Calculated properties

| crystal | system | theory | remark | transition-state energy relative to the gas-phase reactant [eV] |
|---|---|---|---|---|
| the reaction HCOOH* → HCOO* + H* on Ru(10-15) precovered with 1.2 dmpd per nm² | 1.69 nm² cell, dmpd: 2,4-dimethylpentadienyl | rev-vdW-DF2 | this method missed its lab check on clean surfaces' barriers; any barrier to entering the layer is left out | -0.88 |
| surface reaction Mo((CH3)3CN)2Cl2(a) → Mo((CH3)3CN)2Cl(a) + Cl(a) on Mo(110) with a preadsorbed Zn density of 14.3 nm⁻² | surface cell area 1.75 nm² | rev-vdW-DF2 | this method missed its lab check on clean surfaces' barriers | -1.38 |